First-principles data

1. diffusion of the pair of substitutional Ta and a vacancy on Si sites along the coincidence interface of tetragonal MoSi2(110) with Ti-terminated TiN(111), commensurate 4:9 interface supercell, rotated 0.1°, TiN strained 0.9%/0.6%: r²SCAN (remark: this method missed its lab check; an idealized interface; may be too low, as the bulk's cell is small) migration barrier in the easiest direction minus the bulk's, plus the segregation energy -0.50 eV
2. diffusion of the Si vacancy along the coincidence interface of tetragonal MoSi2(110) with β-Si3N4(0001), commensurate 3:1 interface supercell, rotated 29.9°, Si₃N₄ strained 3.1%/2.8%: RPBE (remark: the same calculation in r2SCAN missed its lab check; an idealized interface) migration barrier in the easiest direction minus the bulk's, plus the segregation energy 0.52 eV